First-principles data

| formula | space group | theory | CIELAB lightness L* | a* | CIELAB b* (+ yellow, − blue) | CIELAB chroma C* |
|---|---|---|---|---|---|---|
| Sc3MgRh4 | R-3m | DFT (r2SCAN) | 75 | 4 | 17 | 17 |